Relaxed structures from a DFT study of Ni on Si's site at the Si core of the Lomer edge dislocation in SiC (F-43m)

They can include metastable forms and reference structures, such as a clean host or a free molecule. Learned potentials proposed many of the starting structures, and made any amorphous part.

The defect in the dipole's cell (C280NiSi279, charge -2, net moment 2 μB), relaxed in r2SCAN:
560
Lattice="15.3561 -15.482 -1.5404 15.3562 15.482 1.5401 0 0 12.3218" pbc="T T T"
Si 15.328 -13.819 0
C 13.921 -12.656 0
C 16.979 -12.728 0.001
Si 15.75 -9.399 0.002
Si 18.831 -9.442 0.005
Si 12.739 -9.323 0.001
Si 9.729 -9.211 0.001
C 14.275 -8.268 0
C 17.309 -8.303 0
C 20.415 -8.327 -0.013
C 8.187 -8.201 0.001
C 11.27 -8.213 0.001
Si 6.649 -5.166 0
Si 9.726 -5.165 0
Si 12.734 -5.074 0
Si 15.728 -4.988 0.001
Si 18.814 -4.947 0
Si 21.964 -4.885 0.001
Si 25.123 -4.886 0.001
C 8.187 -4.186 -0.001
C 5.179 -4.065 0
C 11.197 -4.065 0
C 14.161 -3.908 0.001
C 17.209 -3.857 0
C 20.335 -3.789 0
C 26.752 -3.79 0
C 23.544 -3.692 0
Si 7.041 -1.04 -0.002
Si 9.341 -1.04 -0.001
Si 4.19 -0.674 -0.001
Si 12.187 -0.676 -0.003
Si 1.138 -0.579 0.001
Si 15.238 -0.579 0.001
Si 18.347 -0.515 0
Si 28.741 -0.516 0
Si 21.547 -0.367 0
Si 25.542 -0.368 0
C 15.076 -14.906 1.541
Si 14.077 -11.566 1.541
Si 17.129 -11.629 1.54
C 18.738 -10.565 1.54
C 15.658 -10.493 1.541
C 12.676 -10.379 1.541
Si 8.187 -7.186 1.541
Si 11.273 -7.19 1.541
Si 14.287 -7.198 1.541
Si 17.323 -7.193 1.541
Si 20.427 -7.204 1.54
Si 23.542 -7.219 1.541
C 6.64 -6.182 1.541
C 9.734 -6.182 1.541
C 12.777 -6.122 1.541
C 15.784 -6.082 1.541
C 18.858 -6.067 1.54
C 21.985 -6.032 1.54
Si 8.188 -3.179 1.539
Si 5.253 -3.017 1.54
Si 11.123 -3.017 1.54
Si 14.032 -2.818 1.541
Si 17.087 -2.756 1.541
Si 20.25 -2.668 1.541
Si 26.837 -2.669 1.541
Si 23.544 -2.542 1.54
C 6.774 -2.057 1.538
C 9.601 -2.058 1.538
C 3.935 -1.759 1.541
C 12.441 -1.76 1.541
C 15.458 -1.669 1.541
C 18.553 -1.611 1.541
C 28.535 -1.611 1.541
C 21.768 -1.48 1.54
C 25.321 -1.481 1.54
Si 6.31 1.433 1.537
Si 10.063 1.438 1.54
Si 3.08 1.605 1.543
Si 13.296 1.604 1.542
Si 16.403 1.662 1.541
Si 19.432 1.756 1.54
Si 27.655 1.756 1.54
Si 22.254 2.082 1.54
Si 24.834 2.081 1.54
C 8.214 2.247 1.464
C 4.808 2.65 1.544
C 11.569 2.645 1.542
C 14.753 2.752 1.541
C 17.81 2.826 1.541
C 20.699 3.043 1.54
C 26.388 3.043 1.54
C 23.544 3.318 1.54
Si 12.898 6.035 1.546
Si 15.981 6.081 1.542
Si 18.992 6.158 1.541
Si 22.002 6.271 1.541
C 8.185 7.112 1.543
C 11.31 7.145 1.531
C 14.42 7.176 1.541
C 17.455 7.214 1.541
C 20.46 7.269 1.541
Si 18.998 10.408 1.541
Si 12.916 10.533 1.54
Si 16.003 10.493 1.541
C 14.522 11.624 1.54
C 17.57 11.574 1.541
Si 6.605 5.94 1.567
Si 9.76 5.93 1.567
Si 15.328 -13.819 3.081
C 13.921 -12.656 3.081
C 16.979 -12.728 3.08
Si 15.749 -9.399 3.079
Si 18.831 -9.442 3.076
Si 12.739 -9.323 3.08
Si 9.729 -9.211 3.081
C 14.275 -8.268 3.081
C 17.309 -8.303 3.081
C 20.415 -8.327 3.094
C 8.187 -8.201 3.081
C 11.27 -8.213 3.081
Si 6.649 -5.164 3.081
Si 9.726 -5.164 3.081
Si 12.733 -5.073 3.081
Si 15.727 -4.988 3.081
Si 18.814 -4.947 3.082
Si 21.964 -4.884 3.08
Si 25.123 -4.886 3.08
C 8.187 -4.184 3.081
C 5.179 -4.063 3.081
C 11.196 -4.063 3.081
C 14.161 -3.907 3.081
C 17.208 -3.857 3.081
C 20.335 -3.789 3.081
C 26.752 -3.79 3.081
C 23.544 -3.692 3.081
Si 7.044 -1.044 3.081
Si 9.334 -1.043 3.081
Si 4.201 -0.667 3.081
Si 12.173 -0.666 3.081
Si 1.143 -0.578 3.081
Si 15.232 -0.577 3.081
Si 18.345 -0.515 3.081
Si 28.743 -0.515 3.081
Si 21.546 -0.367 3.081
Si 25.542 -0.368 3.081
C 5.913 0.371 3.081
C 10.464 0.371 3.081
C 2.812 0.516 3.081
C 13.564 0.515 3.081
C 16.656 0.575 3.081
C 19.756 0.671 3.081
C 27.332 0.671 3.081
C 22.724 1.065 3.081
C 24.363 1.064 3.081
Ni 8.161 3.555 3.082
Si 4.935 3.788 3.081
Si 11.433 3.775 3.081
Si 14.601 3.851 3.081
Si 17.654 3.915 3.081
Si 20.607 4.096 3.081
Si 26.48 4.096 3.081
Si 23.544 4.283 3.081
C 6.475 4.885 3.081
C 9.878 4.85 3.081
C 12.988 4.912 3.081
C 16.072 4.987 3.081
C 19.055 5.103 3.081
C 22.013 5.264 3.081
C 25.074 5.264 3.081
Si 11.3 8.274 3.081
Si 14.407 8.287 3.081
Si 17.444 8.283 3.081
Si 20.458 8.292 3.081
C 9.745 9.449 3.081
C 12.871 9.411 3.081
C 15.947 9.399 3.081
C 18.954 9.36 3.081
Si 14.644 12.725 3.081
Si 17.699 12.663 3.081
C 16.274 13.813 3.081
C 15.073 -14.907 4.621
Si 14.08 -11.567 4.62
Si 17.134 -11.633 4.618
C 18.764 -10.564 4.619
C 15.667 -10.493 4.62
C 12.679 -10.379 4.621
Si 8.188 -7.186 4.621
Si 11.273 -7.19 4.621
Si 14.287 -7.198 4.621
Si 17.324 -7.193 4.62
Si 20.427 -7.2 4.621
Si 23.543 -7.22 4.613
C 6.64 -6.183 4.621
C 9.735 -6.182 4.621
C 12.777 -6.122 4.621
C 15.785 -6.082 4.621
C 18.859 -6.066 4.626
C 21.987 -6.033 4.622
Si 8.188 -3.179 4.623
Si 5.253 -3.017 4.622
Si 11.123 -3.017 4.622
Si 14.032 -2.818 4.621
Si 17.087 -2.756 4.621
Si 20.251 -2.668 4.621
Si 26.837 -2.669 4.621
Si 23.544 -2.541 4.621
C 6.774 -2.057 4.624
C 9.601 -2.058 4.623
C 3.935 -1.759 4.621
C 12.441 -1.76 4.621
C 15.458 -1.669 4.621
C 18.553 -1.61 4.621
C 28.535 -1.611 4.621
C 21.768 -1.48 4.621
C 25.321 -1.481 4.621
Si 6.31 1.433 4.625
Si 10.064 1.437 4.622
Si 3.08 1.605 4.619
Si 13.296 1.604 4.619
Si 16.403 1.662 4.621
Si 19.432 1.756 4.621
Si 27.655 1.756 4.621
Si 22.254 2.082 4.621
Si 24.834 2.081 4.621
C 4.808 2.65 4.617
C 11.57 2.645 4.619
C 14.753 2.752 4.62
C 17.81 2.826 4.621
C 20.699 3.044 4.621
C 26.388 3.043 4.621
C 23.544 3.318 4.621
Si 6.605 5.939 4.595
Si 9.76 5.93 4.595
Si 12.898 6.035 4.615
Si 15.981 6.081 4.619
Si 18.992 6.159 4.621
Si 22.002 6.271 4.621
C 8.185 7.112 4.619
C 11.31 7.145 4.63
C 14.421 7.176 4.621
C 17.455 7.214 4.621
C 20.46 7.269 4.621
Si 18.998 10.409 4.621
Si 12.916 10.533 4.622
Si 16.004 10.493 4.621
C 14.522 11.624 4.622
C 17.571 11.575 4.621
C 8.214 2.245 4.698
Si 8.192 3.533 6.116
Si 11.454 3.752 6.15
Si 15.323 -13.82 6.161
C 13.92 -12.655 6.161
C 16.973 -12.727 6.161
Si 15.752 -9.4 6.16
Si 18.834 -9.447 6.158
Si 12.74 -9.323 6.161
Si 9.73 -9.211 6.161
C 20.432 -8.354 6.16
C 14.278 -8.269 6.161
C 17.315 -8.306 6.161
C 8.188 -8.201 6.161
C 11.272 -8.213 6.161
Si 6.649 -5.166 6.162
Si 9.726 -5.165 6.161
Si 12.734 -5.074 6.161
Si 15.729 -4.989 6.161
Si 18.815 -4.947 6.163
Si 21.965 -4.885 6.161
Si 25.122 -4.886 6.16
C 8.187 -4.186 6.162
C 5.178 -4.065 6.162
C 11.197 -4.065 6.162
C 14.162 -3.908 6.161
C 17.21 -3.857 6.163
C 20.336 -3.789 6.162
C 26.751 -3.791 6.162
C 23.544 -3.692 6.162
Si 7.04 -1.04 6.164
Si 9.341 -1.04 6.163
Si 4.19 -0.674 6.163
Si 12.187 -0.676 6.164
Si 1.138 -0.579 6.16
Si 15.237 -0.579 6.16
Si 18.347 -0.515 6.161
Si 28.741 -0.515 6.161
Si 21.547 -0.367 6.161
Si 25.542 -0.367 6.161
C 5.89 0.363 6.165
C 10.494 0.359 6.165
C 2.805 0.514 6.16
C 13.572 0.513 6.16
C 16.659 0.575 6.161
C 19.757 0.671 6.161
C 27.331 0.671 6.161
C 22.724 1.066 6.161
C 24.363 1.065 6.161
Si 4.923 3.756 6.151
Si 14.597 3.847 6.158
Si 17.652 3.915 6.16
Si 20.606 4.096 6.161
Si 26.481 4.096 6.161
Si 23.544 4.283 6.161
C 6.598 4.776 6.15
C 9.777 4.774 6.153
C 12.967 4.917 6.159
C 16.064 4.988 6.161
C 19.052 5.103 6.161
C 22.013 5.264 6.161
C 25.075 5.264 6.161
Si 11.301 8.277 6.16
Si 14.406 8.287 6.16
Si 17.443 8.283 6.161
Si 20.458 8.292 6.161
C 9.744 9.447 6.162
C 12.87 9.412 6.165
C 15.946 9.398 6.161
C 18.954 9.36 6.161
Si 14.644 12.725 6.161
Si 17.699 12.663 6.161
C 16.274 13.813 6.161
C 15.072 -14.907 7.701
Si 14.079 -11.567 7.701
Si 17.131 -11.634 7.701
C 18.763 -10.563 7.701
C 15.667 -10.492 7.701
C 12.679 -10.379 7.701
Si 8.188 -7.187 7.701
Si 11.274 -7.191 7.701
Si 14.289 -7.199 7.701
Si 17.327 -7.196 7.701
Si 20.437 -7.212 7.701
Si 23.544 -7.22 7.701
C 6.64 -6.184 7.701
C 9.735 -6.184 7.701
C 12.779 -6.124 7.701
C 15.788 -6.085 7.701
C 18.866 -6.074 7.701
C 21.988 -6.037 7.701
Si 8.188 -3.181 7.702
Si 5.252 -3.019 7.702
Si 11.125 -3.02 7.702
Si 14.037 -2.822 7.702
Si 17.088 -2.756 7.701
Si 20.252 -2.668 7.701
Si 26.836 -2.669 7.701
Si 23.544 -2.541 7.701
C 6.774 -2.058 7.703
C 9.603 -2.059 7.703
C 3.93 -1.764 7.702
C 12.448 -1.766 7.703
C 15.46 -1.669 7.701
C 18.555 -1.611 7.701
C 28.534 -1.611 7.701
C 21.769 -1.48 7.701
C 25.32 -1.481 7.701
Si 6.244 1.429 7.698
Si 10.137 1.423 7.696
Si 3.06 1.598 7.7
Si 13.317 1.596 7.699
Si 16.409 1.661 7.701
Si 19.434 1.756 7.701
Si 27.654 1.756 7.701
Si 22.254 2.082 7.701
Si 24.834 2.081 7.701
C 8.185 2.405 7.71
C 4.784 2.651 7.7
C 11.593 2.65 7.7
C 14.759 2.754 7.701
C 17.812 2.827 7.701
C 20.7 3.044 7.701
C 26.388 3.044 7.701
C 23.544 3.318 7.701
Si 6.626 5.93 7.69
Si 9.748 5.929 7.691
Si 12.897 6.033 7.698
Si 15.979 6.081 7.7
Si 18.991 6.158 7.701
Si 22.001 6.271 7.701
C 8.188 7.106 7.699
C 11.298 7.126 7.7
C 14.416 7.174 7.701
C 17.453 7.213 7.701
C 20.46 7.269 7.701
Si 18.997 10.408 7.702
Si 12.915 10.533 7.702
Si 16.003 10.492 7.701
C 14.521 11.624 7.702
C 17.569 11.574 7.701
Si 15.323 -13.82 9.242
C 13.92 -12.655 9.242
C 16.974 -12.727 9.242
Si 15.753 -9.4 9.243
Si 18.834 -9.447 9.245
Si 12.741 -9.323 9.242
Si 9.73 -9.211 9.242
C 20.433 -8.354 9.243
C 14.278 -8.269 9.242
C 17.315 -8.306 9.242
C 8.188 -8.201 9.242
C 11.272 -8.213 9.242
Si 6.649 -5.167 9.242
Si 9.727 -5.167 9.242
Si 12.735 -5.075 9.242
Si 15.73 -4.99 9.241
Si 18.816 -4.947 9.24
Si 21.965 -4.885 9.242
Si 25.122 -4.886 9.242
C 8.188 -4.188 9.242
C 5.178 -4.066 9.242
C 11.198 -4.067 9.242
C 14.165 -3.911 9.241
C 17.21 -3.857 9.24
C 20.337 -3.79 9.241
C 26.751 -3.791 9.241
C 23.544 -3.692 9.241
Si 7.039 -1.044 9.242
Si 9.339 -1.045 9.242
Si 4.184 -0.679 9.242
Si 12.194 -0.681 9.242
Si 1.135 -0.581 9.242
Si 15.241 -0.582 9.242
Si 18.348 -0.516 9.242
Si 28.74 -0.516 9.241
Si 21.547 -0.367 9.242
Si 25.541 -0.367 9.242
C 5.897 0.369 9.242
C 10.482 0.367 9.242
C 2.803 0.513 9.242
C 13.573 0.512 9.242
C 16.66 0.575 9.242
C 19.758 0.671 9.242
C 27.331 0.671 9.242
C 22.724 1.066 9.242
C 24.363 1.065 9.242
Si 8.186 3.568 9.242
Si 4.915 3.756 9.242
Si 11.46 3.753 9.242
Si 14.6 3.847 9.242
Si 17.652 3.915 9.242
Si 20.607 4.096 9.242
Si 26.481 4.096 9.242
Si 23.544 4.284 9.242
C 6.596 4.782 9.242
C 9.778 4.779 9.242
C 12.968 4.918 9.242
C 16.064 4.989 9.242
C 19.052 5.103 9.242
C 22.013 5.265 9.242
C 25.075 5.265 9.242
Si 11.294 8.269 9.242
Si 14.404 8.285 9.242
Si 17.442 8.282 9.241
Si 20.457 8.291 9.241
C 9.743 9.444 9.242
C 12.865 9.406 9.242
C 15.943 9.397 9.241
C 18.953 9.358 9.241
Si 14.643 12.725 9.241
Si 17.696 12.66 9.242
C 16.272 13.813 9.241
C 15.073 -14.907 10.782
Si 14.08 -11.567 10.783
Si 17.134 -11.633 10.785
C 18.764 -10.563 10.784
C 15.668 -10.493 10.782
C 12.679 -10.379 10.782
Si 8.188 -7.187 10.782
Si 11.274 -7.191 10.782
Si 14.288 -7.199 10.782
Si 17.325 -7.193 10.782
Si 20.427 -7.2 10.782
Si 23.543 -7.22 10.79
C 6.64 -6.184 10.782
C 9.735 -6.184 10.782
C 12.778 -6.123 10.782
C 15.785 -6.083 10.782
C 18.859 -6.066 10.777
C 21.987 -6.033 10.78
Si 8.188 -3.181 10.781
Si 5.252 -3.019 10.781
Si 11.125 -3.02 10.781
Si 14.037 -2.823 10.781
Si 17.089 -2.757 10.781
Si 20.252 -2.668 10.782
Si 26.836 -2.669 10.782
Si 23.544 -2.541 10.782
C 6.774 -2.058 10.78
C 9.603 -2.059 10.78
C 3.93 -1.764 10.781
C 12.448 -1.766 10.78
C 15.46 -1.67 10.782
C 18.555 -1.611 10.782
C 28.534 -1.611 10.782
C 21.768 -1.48 10.782
C 25.32 -1.481 10.782
Si 6.244 1.429 10.785
Si 10.137 1.423 10.787
Si 3.06 1.598 10.784
Si 13.317 1.596 10.784
Si 16.409 1.661 10.782
Si 19.434 1.756 10.782
Si 27.654 1.756 10.782
Si 22.254 2.082 10.782
Si 24.834 2.081 10.782
C 8.185 2.405 10.774
C 4.784 2.651 10.783
C 11.593 2.65 10.783
C 14.759 2.754 10.782
C 17.812 2.827 10.782
C 20.7 3.044 10.782
C 26.388 3.044 10.782
C 23.544 3.318 10.782
Si 6.626 5.93 10.794
Si 9.748 5.929 10.793
Si 12.897 6.033 10.785
Si 15.979 6.081 10.783
Si 18.991 6.158 10.782
Si 22.001 6.271 10.782
C 8.188 7.106 10.784
C 11.298 7.126 10.783
C 14.416 7.174 10.782
C 17.453 7.213 10.782
C 20.459 7.269 10.782
Si 18.996 10.407 10.782
Si 12.915 10.533 10.781
Si 16.002 10.491 10.782
C 14.521 11.623 10.781
C 17.568 11.572 10.782
C 5.89 0.363 12.318
C 10.494 0.359 12.319
C 2.805 0.514 12.324
C 13.573 0.513 12.323
C 16.659 0.575 12.322
C 19.757 0.671 12.322
C 27.331 0.671 12.322
C 22.724 1.065 12.322
C 24.363 1.064 12.322
Si 4.923 3.756 12.333
Si 11.454 3.752 12.334
Si 14.597 3.847 12.325
Si 17.651 3.915 12.323
Si 20.606 4.096 12.322
Si 26.481 4.096 12.322
Si 23.544 4.283 12.322
C 6.598 4.776 12.333
C 9.777 4.774 12.33
C 12.967 4.917 12.324
C 16.064 4.988 12.323
C 19.052 5.103 12.322
C 22.013 5.264 12.322
C 25.075 5.264 12.322
Si 11.301 8.277 12.324
Si 14.406 8.287 12.323
Si 17.443 8.283 12.323
Si 20.458 8.291 12.322
C 9.744 9.447 12.321
C 12.87 9.412 12.319
C 15.945 9.398 12.322
C 18.953 9.359 12.322
Si 14.643 12.724 12.322
Si 17.696 12.66 12.322
C 16.272 13.812 12.322
Si 8.192 3.533 12.367
